Simulation summary

Task: estimate the PBEsol result for Co1 Ni2 Si6 [Immm] (+1.5% biaxial strain in the (001) plane).
Answer: unit-cell edge length a 3.836 Å, cell length b 5.430 Å, lattice constant c 11.20 Å, D_calc 4.907 g/cc, average nearest-neighbor distance ⟨dNN⟩ 2.312 Å and minimum first-shell distance around Si 2.300 Å

Task: estimate the PBEsol result for ZnGeN2 (zinc germanium nitride) [R3m] (+2% uniaxial strain along [0001]).
Answer: strain energy Es 3.869 meV atom⁻¹ and uniaxial tensile stress (negative in compression) 5.524 GPa

Task: estimate the MACE-MPA-0 (machine-learned potential) result for Al1 La1 O6 Sc2 [R32].
Answer: E_f -3.33 eV/atom

Q: What does PBE give for Hf1 O8 Ti2 W1 [P-4m2] (+2% biaxial strain in the (110) plane)?
A: The largest on-site spin moment is 0.536 Bohr magnetons, the strain energy Es is 3.933 meV atom⁻¹ and the mean biaxial stress (tension positive) is 2.775 GPa.